Computed values

Q: What does r2SCAN+D3(BJ) give for the (010) surface plane of orthorhombic Cu$_{2}$O$_{3}$ [No. 43] (14.9 Å thick film) (remark: doubtful: the gap is so narrow that the bands may be crossed or inverted)?
A: The calculated E$_{g}$^dir is 0.377 eV.

Task: estimate the HSE result for the $\mathrm{O_{i}}^{0}$ defect in cubic InNaCs$_{2}$Br$_{6}$ [No. 225] (pure-element reservoirs, 30-atom supercell) (remark: doubtful: it includes the strain energy of another functional's geometry).
Answer: energy of formation 0.65 eV

Q: What does r²SCAN give for the (10$\bar{1}$0) surface plane of rhombohedral MgSr$_{5}$ [No. 155] (8.1 Å thick film)?
A: The electronic DOS in a window of about ±0.2 eV centered on the Fermi energy is 1.166 states/eV per atom.

Q: What does HSEsol give for the (11$\bar{2}$0) surface plane of trigonal AlIn$_{2}$NAs$_{2}$ [No. 156] (3.9 Å thick film)?
A: The calculated E$_{g}$^dir is 2.466 eV.

Q: What does r2SCAN+rVV10 give for the $\mathrm{Sb_{S}}$ defect (site 3 of 3) in trigonal Mo$_{2}$W$_{2}$S$_{3}$Te$_{5}$ [No. 156] (site fraction 1/12) (remark: doubtful: the moment doesn't fit the electron count, so bands are partly filled on this k-mesh)?
A: The total spin moment per cell is 0.736 μ_B and the max. atomic spin moment m$_{s}$ is 0.083 μ_B.

Task: estimate the N12 result for a neutral Ni-on-Pd antisite in PdNi2S4 [I41/amd] (28-atom cell, from the pure elements) (remark: doubtful: it includes the strain energy of another functional's geometry).
Answer: energy of formation -0.12 eV

Task: estimate the rSCAN result for the $\mathrm{Cd_{Ag}}$ defect in cubic AgPd$_{4}$Sr [No. 216] (doped with 25% cadmium).
Answer: electronic DOS in a window of about ±0.4 eV centered on the Fermi energy 0.589 states/eV per atom

Task: estimate the OFR2 result for a neutral Mg vacancy (site 1 of 3) in Mg3TaIr4 [P4/mmm] (32-atom cell).
Answer: electronic DOS in a window of about ±0.4 eV centered on the Fermi energy 0.346 states/eV per atom

Task: estimate the HSE result for the (10-10) surface of La2RuCo3 [P63/mmc] (4.4 Å film).
Answer: electronic DOS in a window of about ±0.2 eV centered on the Fermi energy 0.432 states/eV per atom, spin polarization near the Fermi level 35.24 % and max. atomic spin moment m$_{s}$ 2.007 μ_B

Q: What does DFT-LDA give for CaSn2Bi2 [R-3m]?
A: The electronic DOS in a window of about ±0.2 eV centered on the Fermi energy is 0.108 states/eV per atom.

Q: What does r²SCAN give for antifluorite ReK$_{2}$Br$_{6}$ (remark: not the ground state)?
A: The net magnetization is 0.33 Bohr magnetons per atom.

Q: What does vdW-DF-C09 give for the $\mathrm{Ir_{Hf}}$ defect in tetragonal HfCo$_{2}$Si$_{2}$ [No. 139] (site fraction 1/5)?
A: The electronic DOS in a window of about ±0.4 eV centered on the Fermi energy is 0.575 states/eV per atom.